{"compound": "MgPbAl4O8", "space_group": "F-43m", "method": "LDA", "remark": "doubtful", "hole effective mass (harmonic mean over directions) [m_e]": 1.718}
{"compound": "LaO6Sc2Y", "space_group": "P3m1, no. 156", "method": "PBEsol", "hole effective mass (harmonic mean over directions) [m_e]": 1.233}
{"compound": "NiSi3P4", "space_group": "I-42m", "method": "LDA", "remark": "doubtful: the gap is so narrow that the bands may be inverted", "hole effective mass (harmonic mean over directions) [m_e]": 0.252}
{"compound": "Ga3AlIn2N6", "space_group": "P31m", "method": "PW91", "hole effective mass (harmonic mean over directions) [m_e]": 0.393}